Computed values

r2SCAN run on Mg3V2O8 [R-3m] finished: formation energy per atom = -2.82 eV per atom
r2SCAN run on rhombohedral Ba2LaSbO6 [R-3] finished: formation energy per atom = -2.87 eV per atom
r2SCAN+rVV10 run on tetragonal Cs2CdIBr3 [P4/nmm] finished: formation energy per atom = -1.58 eV per atom
r2SCAN run on Eu2SiO4 [Cmcm] finished: formation energy per atom = -3.17 eV per atom
r2SCAN run on hexagonal Sc9Be4Si8Te3 [P-62m] finished: formation energy per atom = -0.81 eV per atom
r2SCAN run on Ta2FeB7 [R-3m] finished: formation energy per atom = -0.43 eV per atom
r2SCANh run on perovskite SrGeO3 finished: formation energy per atom = -2.45 eV per atom
r2SCAN run on monoclinic Cs2Zn3N2S [P21] finished: formation energy per atom = -0.41 eV per atom
r2SCAN run on hexagonal LiTlMoO4 [P63] finished: formation energy per atom = -2.01 eV per atom
r2SCAN+rVV10 run on RbKBe2O3 [Pnma] finished: formation energy per atom = -2.33 eV per atom
r2SCAN run on CsNaMn4P4 [I4mm] finished: formation energy per atom = -0.60 eV per atom
r2SCAN+rVV10 run on KBS2 [Immm] finished: formation energy per atom = -0.94 eV per atom
r2SCAN run on cubic MnFeCo2 [Fm-3m] finished: formation energy per atom = -0.20 eV per atom
r2SCAN run on tetragonal Mg3Ti4Nb2N9 [I41/a] finished: formation energy per atom = -1.55 eV per atom
r2SCAN+rVV10 run on monoclinic Tl4SnSe3S [Cc] finished: formation energy per atom = -0.48 eV per atom
r2SCAN run on YScS2 [R-3m] finished: formation energy per atom = -2.17 eV per atom